{"compound": "MgZnO2 (Pmc21) with Si on 12.5% of the Mg sites (2.6×10²¹ cm⁻³)", "system": "ordered alloy, periodic array of neutral dopants, at the undoped r2SCAN lattice, no spin-orbit coupling", "method": "HSE06 on r2SCAN geometries", "remark": "not checked against measurements", "valence-band shift ΔE_v relative to the undoped crystal, aligned at the host cores [eV]": -0.201, "VBM spectral weight [%]": 80, "Si contribution to the valence band maximum [%]": 0.2, "E_C(doped) − E_C(undoped) with the host cores aligned [eV]": -0.741, "spectral weight P_Km(k) of the conduction band edge state [%]": 94, "fraction of the conduction band edge state on silicon [%]": 2.3}
{"compound": "reaction SiH2I2* → SiH2I* + I* on Ru/Si-terminated CsCl-type RuSi(110) precovered with 12.3 F per nm²", "system": "0.97 nm² surface supercell", "method": "harmonic transition-state theory on optB88-vdW//rev-vdW-DF2", "remark": "the same calculation in rev-vdW-DF2 missed its lab check on clean surfaces' barriers; the surface itself rearranges; the layer rearranges into a lower form than its reference; an adsorbed state may be short-lived; it may split as it lands; the layer has a lower arrangement that the search missed; counts from the reactant's rearranged layer; the top may be too high, as its layer is in a higher form than the reactant's; may include a further rebuilding of the surface; only an estimate, as no saddle converged; further bonds break past the saddle", "log10 k_fwd (s⁻¹) at 200 °C": -5.0, "log10 k_fwd (s⁻¹) at 300 °C": -2.1, "log10 k_fwd (s⁻¹) at 400 °C": -0.1}
{"compound": "monoclinic O2Zr", "system": "O-site C (C(O)), at the O site with 3 Zr neighbors (average distance 2.09 Å), spin moment 0 μB in the +6 charge state and 1 μB in the +5 charge state", "method": "DD-r2SCAN", "remark": "it has rearranged away from the named sites; one charge is never the lowest (negative U); an unsure charge correction; the host also self-traps holes; such values missed their lab check", "photoluminescence linewidth at 0 K for recombination of a valence-band hole with the defect in charge state +5 [eV]": 0.80}
{"compound": "tetragonal SrTiO3", "space_group": "I4/mcm", "system": "Ru on Ti's site, net spin 3 μB at charge +1 and 2 μB at charge 0", "method": "HISS + one-dimensional multiphonon theory with HSE06 coupling", "remark": "depends on the cell's size; may include a distortion of the host itself; depends on where the coupling is taken; such values missed their lab check badly, and real capture can be far faster", "σ_p(T = 300 K) for direct multiphonon capture of a hole at a defect of charge 0 [cm²]": 1.4e-19}